Within HSE06, the point defect Oᵢ in rutile O₂Sn (ground-state configuration in each charge state) (remark: not checked against measurements) is found to have a trace of the relaxation volume tensor for q = +2, EF at the VBM of 8.1 Å³, a relaxation volume at charge +2, Fermi level at the bottom of the conduction band of 25.7 Å³, a strain derivative of the defect formation energy, dE_f/dε, for biaxial tension in the (001) plane, q = +2, EF at the VBM of -138 meV/%, a strain derivative of the defect formation energy for uniaxial stress along [100] (tensile strain positive), charge state +2, EF at the VBM, minimum over defect orientations of -51 meV/% and a max. dE_f/dε over orientations (uniaxial stress ∥ [100], tensile ε > 0, q = +2, EF = E_VBM) of -7 meV/%. Within r²SCAN, N on O's site next to a vacancy of Y in cubic Y2O3 in Ia-3 (in its lowest form at each charge) (remark: not checked against measurements) is found to have a trace of the relaxation volume tensor for q = +2, EF at the VBM of 3.2 Å³, a relaxation volume at charge +2, Fermi level at the bottom of the conduction band of 11.9 Å³, a biaxial strain coefficient of the defect formation energy ((001) plane, tensile positive), lowest value over all orientations, charge state +2, Fermi energy at the valence-band edge of -40 meV/%, a maximum dE_f/dε over defect orientations for biaxial tensile strain in the (001) plane, q = +2, EF at the VBM of -15 meV/%, a strain derivative of the defect formation energy for uniaxial stress along [110] (tensile strain positive), charge state +2, EF at the VBM, minimum over defect orientations of -44 meV/% and a max. dE_f/dε over orientations (uniaxial stress ∥ [110], tensile ε > 0, q = +2, EF = E_VBM) of 32 meV/%.